Simulation summary

According to HSE06 on r2SCAN geometries, an In atom (neighbours O at 2.01, 2.13, 2.25, 2.49 and 2.58 Å; nearest metal Ga at 3.13 Å; 2.06 Å from the defect) with the most spin in its sphere at an O vacancy (charge +1; the missing O was bonded to 3 In and 1 Zn; nearest metals In at 2.1 Å, In at 2.3 Å, In at 2.4 Å, Zn at 2.4 Å and Zn at 3.0 Å) in glassy InGaZnO<sub>4</sub> (remark: not checked against measurements; a learned potential made the glass; it may ionize in a larger cell; this method's Ga and In couplings were 30 to 70% too small in two measured radicals; the isotropic part lacks core polarization; this form is never the stable one in HSE06) has a ¹¹⁵In Fermi contact hyperfine coupling of 3430 MHz, a principal ¹¹⁵In hyperfine coupling constant of least magnitude of 3365 MHz, an intermediate-magnitude principal value of the ¹¹⁵In hyperfine tensor of 3371 MHz and a ¹¹⁵In HFCC (largest-magnitude principal component) of 3553 MHz.